NaYZr₂O₆ (Pmm2) was studied in GGA-PBEsol, where its mean electron mass equals 0.51 m_e. RhPtCo3Al10 (Pm) was studied in rev-vdW-DF2, where its computed band gap equals 0.0 eV. Within PET-OMat-S (machine-learned potential), Ta₂NbVO₁₀ (Pm) (under biaxial strain of +2% in the (100) plane) is found to have a volume of 14 Å³/atom. Within r²SCAN, TlGaTe2 (I4/mcm) is found to have an energy of formation of -0.5 eV/atom. Within PET-OMat-S+D3(BJ) (machine-learned potential), MgZnO2 (Pmc21) is found to have a volume of 12 Å³/atom. Within GGA-PBEsol, AuSbS₂ (R3̄m) is found to have a computed band gap of 0.0 eV. PbBiFeTiO₆ (Imm2) ((100) plane strained biaxially by -1.5%, remaining dimensions unchanged) was studied in r²SCAN, where its mean distance to the nearest neighbour equals 1.976 Å, its shortest distance from Pb to its first shell of neighbours equals 2.511 Å and its longest distance from Pb to its first shell of neighbours equals 2.779 Å. Zr₆CP₅ (C2/m) was studied in SevenNet-l3i5 (machine-learned potential), where its energy of formation equals -1.3 eV/atom. TiMo (Cmmm) was studied in WC, where its density of states within about 0.2 eV of the Fermi level equals 1.144 states/eV per atom and its mean Fermi velocity equals 4.633 10⁵ m/s. Within GGA-PBEsol, argutite (germanium dioxide) (under uniaxial strain of +2% in the [001] direction, other dimensions fixed) is found to have a mean electron mass of 0.21 m_e. Within r²SCAN, Al₂BN₃ (P3m1) (at p = 2 GPa) is found to have a change in volume of -0.822 %. Within LDA, ordered Rb₀.₅K₀.₅H₂N (Pm) (uniaxial [100] strain of +0.75%) is found to have a computed band gap of 2.1 eV.